DFT results

## substitutional Ge on an Hf site near the amorphous HfO2/amorphous SiO2 interface, 7-coordinated site (all O) in amorphous HfO2, 0.1 Å away from interface 2
r²SCAN results
remark: one site in one model; the glass itself may hold the carrier; includes a wider rearrangement of the stack; involves a charge at which the stack's own anions bond to each other; the same calculation in HSE06 missed its lab check
transition level above valence band of amorphous HfO2 (+2/0): 0.04 eV